Calculated properties

r2SCAN+D3(BJ) run on TaNbSb2O10 (Amm2) finished: lowest optical phonon at the zone centre (negative if imaginary) = 62.54 cm⁻¹, mean electronic relative permittivity = 3.466, long-wavelength refractive index (mean over directions) = 1.862
DFT-PBEsol run on rhombohedral Al1 Ga3 P4 (R3m, no. 160), -0.8% uniaxial deformation along [0001] finished: mean transverse strain = 0.160 %
DFT-r2SCAN run on tetragonal Pt2 Rh1 Ti3 (P4/mmm, no. 123) finished: density of states within about 0.2 eV of the Fermi level = 1.062 states/eV per atom, Drude plasma energy (mean over directions) = 5.383 eV, Drude plasma energy (in the basal plane) = 5.102 eV, resistivity times mean free path, ρλ (mean over directions) = 7.308 10⁻¹⁶ Ω m², resistivity times mean free path, ρλ (in the basal plane) = 7.296 10⁻¹⁶ Ω m², resistivity times mean free path, ρλ (along c) = 7.332 10⁻¹⁶ Ω m²
DFT-r2SCAN run on tetragonal Al3 Pt1 Ru2 (P4/mmm, no. 123) finished: formation energy = -0.9 eV per atom
PET-OMAD-S (machine-learned potential) run on BeZn3S4 (P-4m2) finished: volume = 18 Å³ per atom
DFT-r2SCAN run on tetragonal Pb1 Se4 Sr3 (P4/mmm, no. 123), -1% isotropic strain within the (001) plane finished: computed band gap = 1.6 eV
vdW-DF-C09 run on monoclinic Al1 Hg4 In1 Si2 Sr2 (C2, no. 5) finished: formation energy = -0.4 eV per atom
DFT-HSE06 run on orthorhombic Ca4 Co2 N4 Ni1 Pt1 (Fmmm, no. 69) finished: formation energy = -0.5 eV per atom
DFT-r2SCAN run on triclinic Br3 Ca1 I3 In2 Pb1 (P1, no. 1) finished: mean distance from I to its 4 nearest neighbours = 3.336 Å
DFT-HSE06 run on WAl4 (I4/m) finished: density of states within about 0.2 eV of the Fermi level = 0.384 states/eV per atom
PET-OMat-S (machine-learned potential) run on tetragonal Ag3 Sc2 (I4/mmm, no. 139), at 2.5 gigapascals finished: lowest optical phonon at the zone centre (negative if imaginary) = 90.62 cm⁻¹
DFT-HSE06 run on tetragonal Ge1 Se5 Zn4 (I4, no. 79) finished: lowest optical phonon at the zone centre (negative if imaginary) = 45.84 cm⁻¹
PET-MAD-S 1.6 (machine-learned potential) run on Cd3HgS2Se2 (R3m), +3% biaxial strain in the (10-10) plane, other dimensions held finished: energy relative to the unstrained cell = 16.73 meV/atom, mean in-plane stress, positive in tension = 3.075 GPa
SevenNet-0 (machine-learned potential) run on Ti3S (R-3c) (remark: doubtful: it relaxed to a cell whose proportions differ from the given one's by over 8%) finished: elastic constant C44 = 27.97 GPa, Poisson's ratio (Hill average) = 0.369, longitudinal speed of sound in a polycrystal = 5.801 km/s, transverse speed of sound in a polycrystal = 2.639 km/s, elastic Debye temperature = 346.6 K
DFT-r2SCAN run on orthorhombic Cr1 Pt4 V1 (Pmmm, no. 47), -3% uniaxial deformation along [010] (remark: doubtful) finished: volume = 15 Å³ per atom
DFT-r2SCAN run on rhombohedral Ga1 Ni1 Sr1 Zn1 (R3m, no. 160) finished: density of states within about 0.2 eV of the Fermi level = 0.533 states/eV per atom, mean Fermi velocity = 4.518 10⁵ m/s